crystal; symmetry; functional; incompressibility [GPa]
Zn3Ni2Mn4O12; C2/c; r2SCAN+U; 183
hexagonal V3Nb2Si; P63/mmc; DFT-r2SCAN; 198
spinel Cr2CdS4; -; DFT-r2SCAN; 89
tetragonal Ga3CuP2Se2; P-4m2; r2SCAN+rVV10; 81
trigonal CrNdTeO6; P-31c; r2SCAN+U; 154
rhombohedral Rh3Mg2Si; R-3m; DFT-r2SCAN; 158
cubic NbZr3C4; Pm-3m; DFT-r2SCAN; 250
LaFeGe2O7; P21/c; r2SCAN+U; 135
CoCu8; P-3m1; DFT-r2SCAN; 167
MnCoB; Fmmm; DFT-r2SCAN; 201
orthorhombic Ni2TaTe2; Pnma; r2SCAN+rVV10; 54
monoclinic Ta2TeS2; P21/m; DFT-r2SCAN; 76